Crystal; Space group; System; Theory; Remark; Result
amorphous form of Ga2O3; -; "O atom (bonded to 3 Ga; 3.54 Å from the defect) at an O vacancy (charge +2; the missing O was bonded to 3 Ga; nearest metals Ga at 2.0 Å, Ga at 2.1 Å, Ga at 2.7 Å, Ga at 3.0 Å and Ga at 3.0 Å)"; HSE06 on r2SCAN geometries; "such values missed their lab check; a learned potential made the glass"; ¹⁷O quadrupolar coupling constant C_Q 6.14 MHz
Zn/V co-substituted wurtzite AlN with cation-site fractions of 8.33% Zn and 4.17% V; -; stress-free, one quasi-random Al42Zn4V2N48 cell; HSE06 on r2SCAN+rVV10 geometries; this method missed its lab check; calculated energy band gap (counting any defect levels) 2.8 eV
SiBrCl3 adsorbed on Si-terminated ZrSi2(021) (axes c < a < b); -; -; optB88-vdW//rev-vdW-DF2; the same calculation in rev-vdW-DF2 missed its lab check; "adsorption energy, with more negative values meaning stronger binding -0.51 eV; formation energy ΔE_f with respect to gaseous HCl, SiH4, HBr and H2 -3.72 eV"
ZrSiO4; #141; interstitial Na atom, in the lowest form on its migration path; r²SCAN; not checked against measurements; "relaxation volume ΔV_rel of the +1 charge state, Fermi energy at the valence band edge 8.2 Å3; relaxation volume of the defect with charge +1, electron chemical potential at the CBM 12.6 Å3"
Si vacancy near the SiO2/4H-SiC interface, with SiO2 on both polar faces; -; 0.7 Å into the 4H-SiC from interface 1, the Si face, (0001), of 4H-SiC against SiO2, at a site bonded to 3 C + 1 O; HSE06; one site in one model; "total spin magnetic moment (q = -4) 0.00 Bohr magnetons; nearest C–C spacing across the vacancy for q = -4 3.30 Å"
β-Si3N4(0001) with 6.0 NH2 and 6.0 NH per nm²; -; "surface N atom (bonded to 2 H and Si, and to Hf of the adsorbate; donating an H bond to N; 0.2 Å above the adsorbate-free surface's top heavy atom) beside the adsorbed product of the step N-Hf(NEtMe)3* + N2H4 → N-Hf(NEtMe)2(NHNH2)* + HNEtMe (earlier: Hf(NEtMe)4 binds at N-H and loses NEtMe as HNEtMe), coverage 0.67 per nm²"; r2SCAN+rVV10; the product may have lower forms; "length of the shortest nitrogen–hydrogen bond 1.02 Å; longest N-H bond distance 1.03 Å; nitrogen–silicon bond length 1.75 Å; length of the N-Hf bond to the adsorbed species 2.53 Å; H-bond distance between its own H and the accepting N atom 1.94 Å"
the gas-phase dissociative electron attachment e⁻ + CH3CHFCH3 → CH3CHFCH2 + H⁻; -; parent molecule: 2-fluoropropane; PBE0-D3(BJ)//ωB97X-D3(BJ); not checked against measurements; thermodynamic threshold energy at 0 K 3.64 eV
SiO2(101) surface (α-cristobalite) bearing 4.9 OH/nm² as single silanols; -; reaction O-H* + MoOCl4 → O-MoOCl3* + HCl (first ligand exchange), 1.63 nm² cell; rev-vdW-DF2//r2SCAN+rVV10; r2SCAN+rVV10 missed its lab check on barriers; "activation energy from the adsorbed state 0.55 eV; E_TS relative to separated reactants -0.21 eV; reverse barrier from the adsorbed products 0.42 eV; max(E_j − E_i) over all states i and later states j of the reaction path, including the desorbed state 0.77 eV"
amorphous In-Zn oxide (In:Zn = 1:2); -; Zn atom (bonded to 4 O at 1.95 to 1.98 Å), defect-free, quenched sample 2; LAK on r2SCAN geometries; "such values missed their lab check; a learned potential made the glass"; electric quadrupole interaction constant C_Q(⁶⁷Zn) 30.8 MHz
SiH2Cl2 + CH3OH → SiH2ClOCH3 + HCl (gas-phase protonolysis); -; -; CCSD(T)//ωB97X-D3(BJ); -; ΔH of reaction at 298 K -18.5 kJ/mol
C-type Y2O3; -; Hf at the Y position, charge +1, on the Y site with 6 O at 2.25 to 2.33 Å, atom: O with 1 Hf at 2.09 Å and 3 Y at 2.32 to 2.39 Å, 2.1 Å from the defect; HSE06 ΔSCF on r2SCAN geometries; such values missed their lab check; O 1s core-level shift (CLS) referenced to the ideal bulk crystal 0.64 eV
gas-phase reaction InH2(NiPr2) → InH2 + NiPr2; -; -; CCSD(T)//PBE0-D3(BJ); not checked against measurements; bond dissociation enthalpy, ΔH_298 271.1 kJ/mol
InGaZnO4; #10; Re at the Ga position, Ga and Zn ordered in rows, charge +4, atom: Zn with 4 O at 1.90 to 2.13 Å, 3.4 Å from the defect; r2SCAN ΔSCF; such values missed their lab check, which had only other elements; "Zn 2p core-level shift (CLS) referenced to the ideal bulk crystal 1.60 eV; initial-state contribution to the Zn 2p core-level shift relative to the perfect crystal 1.77 eV; final-state term of the Zn 2p CLS (referenced to the defect-free bulk) -0.17 eV"
initially bare monoclinic HfO2(-111), then modified (O replaced by 2 Br: 0.8 per nm²); -; recoil ejection of Br from the surface, kick along the outward normal to the Br atom, which has 2 Br-Hf bonds to the surface and lies 0.20 Å below the highest atom, 1.31 nm² cell at 0 K; r2SCAN+rVV10 on r2SCAN geometries; not checked against measurements; unrelaxed removal energy of neutral Br (all atoms fixed) 5.32 eV
L12 NbRu3; -; -; RPBE + Boltzmann transport with electron-phonon scattering; the same calculation in r2SCAN missed its lab check; "phonon contribution to the electrical resistivity at 295 K 13.9 micro-ohm cm; phonon-limited electron mean free path at 295 K, calculated as ρλ divided by the phonon-limited resistivity 3.56 nm"
oxygen vacancy in amorphous indium–gallium oxide (In:Ga atomic ratio 2:1); -; -; HISS; "a learned potential made the glass; not checked against measurements; leaves out sites that trap nothing; some of its traps are shallow in r2SCAN, and may ionise in a larger cell"; "standard deviation of the (+2/0) charge transition level over sites 0.36 eV; σ of ε(+2/0) over sites, after any downhill hop at each charge 0.33 eV; site-to-site standard deviation of the ε(+2/0) charge-transition level, both charge states at the same site 0.38 eV"
a shorted capacitor of polar (Pca21) Hf0.5Zr0.5O2 (001) between Si-ended CoSi2(001) electrodes; -; 8 cation planes thick, ordered alloy, fluorite-type CoSi2 strained to fit the film, abrupt single-domain model, polarization counted from cubic fluorite, with 1 O removed for each outermost cation at its top interface; r2SCAN+rVV10; "not checked against measurements; the electrode is strained by up to 5.1%; such voltages were far off in lab checks, mostly with the wrong sign"; built-in potential difference at zero D field (electron SBH, top minus bottom) -0.51 V
the gas-phase ion-pair formation e⁻ + BMe2Cl → BMeCl⁺ + CH3⁻ + e⁻; -; -; ωB97M-V//ωB97X-D3(BJ); not checked against measurements; thermodynamic threshold energy at 0 K 11.03 eV
amorphous In-Ga-Zn oxide (In:Ga:Zn = 1:3:2); -; O atom (bonded to 1 In, 1 Ga and 2 Zn at 1.86 to 2.32 Å), defect-free, quenched sample 5; r2SCAN with semicore states; "such values missed their lab check; a learned potential made the glass"; ¹⁷O quadrupolar coupling constant C_Q -2.90 MHz
aqueous conversion of [Cu(C3H3O4)(H2O)4]⁺ (square pyramidal, doublet, ligand bound by 1 carboxyl O, protonated at carboxyl O) to [Cu(C3H3O4)(H2O)5]⁺ (octahedral, doublet, ligand bound by 1 carboxyl O, protonated at carboxyl O); -; "balanced by liquid water; ligand, in any protonation state: malonate"; r2SCAN-D4/SMD//B3LYP-D4 with no outer waters; not checked against measurements; standard ΔG at 25 °C 4.6 kJ/mol
Ti3Al; #194; antisite disorder, long-range order parameter 0.00, where 1 is ordered and 0 random, atoms at rest, averaged over directions; LDA + Kubo-Greenwood on PBEsol geometries; not checked against measurements; ρ_0 173 micro-ohm cm
gas-phase reaction Al(CH3CH(CH3)O)Cl2 → Al(CH3CH(CH3)O)Cl + Cl; -; -; a collision-limit estimate on ωB97M-V//PBE0-D3(BJ) with Lindemann falloff; not checked against measurements; lg(k_upper / s⁻¹) at 300 °C, 100 Pa of N2 -28.3
clean W(100) surface; -; one impact of a neutral 25 eV He atom, incident along the normal, on a line that passes 1.08 Å from W at the top and 1.44 Å from W 1.5 Å below the top, slab at 0 K, at the moment of the greatest force on the projectile; RPBE on r2SCAN geometries; "not checked against measurements; one trajectory, not a mean"; potential energy referenced to the undisturbed surface and a distant projectile 18.09 eV
*W(CH3)2 → *W(CH2)(CH3) + *H on t-WSi2(112) (tetragonal phase, Si-terminated); -; -; r2SCAN+rVV10//rev-vdW-DF2; this method puts whole depositions too far uphill; ΔE_rxn (species adsorbed separately) -0.32 eV
reaction Ru(chd)(CO)3* + O* → Ru(CO)3* + cyclo[CH(O)CH2CH2CHCHCH]* on Ru(10-15); -; chd: 1,3-cyclohexadiene; harmonic transition-state theory on r2SCAN+rVV10//rev-vdW-DF2; "the same calculation in rev-vdW-DF2 missed its lab check on barriers; the barrier may be far too high, as the path may not begin at the reactant's lowest pose; only an estimate, as no saddle converged"; "log10 of the forward reaction rate per site in s⁻¹ at unit coverages and 200 °C -13.9; log10 of the forward reaction rate per site in s⁻¹ at unit coverages and 300 °C -8.7; log10 of the forward reaction rate per site in s⁻¹ at unit coverages and 400 °C -4.9; base-10 logarithm of the per-site reverse rate constant in s⁻¹ at 300 °C and unit coverages -13.3"
the gas-phase dissociation Si(NH2)(NMe2)3 → Si(NMe2)3 + NH2; -; -; ωB97M-V//ωB97X-D3(BJ); not checked against measurements; BDE at 0 K 4.83 eV
reaction MoCp(CO)* → Mo(Cp)* + CO* on Mo(110); -; -; rev-vdW-DF2; -; "d_TS(Mo-C), breaking bond 3.48 Å; absolute value of the transition-state imaginary frequency, frozen slab 87 cm-1; net Bader charge of the adsorbate at the transition state -0.61 e; ZPVE correction to the forward barrier height 0.11 eV"
gas-phase dissociative electron attachment e⁻ + GaMe3(NMe3) → GaMe3⁻ + NMe3; -; -; r2SCAN-D4//ωB97X-D3(BJ); not checked against measurements; thermodynamic threshold energy at 0 K 0.92 eV
polar o-ZrO2 (Pca21) with 12.5% La on the cation sublattice in adjacent-site clusters and 3.12% compensating vacancies on the O sublattice; -; stress-free, Zr28La4O62 cell; r2SCAN+rVV10; "not checked against measurements; the polar phase is strongly distorted"; average high-frequency dielectric constant ε_∞ 4.94
amorphous In-Ga-Zn oxide (In:Ga:Zn = 4:2:3); -; O atom (bonded to 2 In and 1 Ga at 1.87 to 2.14 Å), defect-free, quenched sample 2; r2SCAN with semicore states; "such values missed their lab check; a learned potential made the glass; the sign means little, as η is near 1"; ¹⁷O quadrupolar coupling constant C_Q 4.31 MHz
reaction acac* → CH3CCHC(CH3)O* + O* on Al-terminated RuAl(100); -; acac: acetylacetonate; harmonic transition-state theory on RPBE//rev-vdW-DF2; -; "log₁₀ of the forward rate constant k_f (s⁻¹) at 200 °C 6.8; log₁₀ of the forward rate constant k_f (s⁻¹) at 300 °C 8.0; log₁₀ of the forward rate constant k_f (s⁻¹) at 400 °C 8.8; base-10 logarithm of the per-site reverse rate constant in s⁻¹ at 300 °C and unit coverages 5.4"
WS2/MoS2/WS2 trilayer with AbA CaC AcA stacking (bottom to top); -; sites lettered from the bottom, anions in capitals, strained to a common lattice; r2SCAN+rVV10; not checked against measurements; "a 3.173 Å; WS2 layer biaxial strain -0.02 %; MoS2 layer biaxial strain 0.05 %; interlayer binding energy per unit area per interface 22.16 meV/Å²; potential step (top vacuum minus bottom vacuum) 54.0 mV; out-of-plane 2D polarization (positive upward) 0.478 pC/m"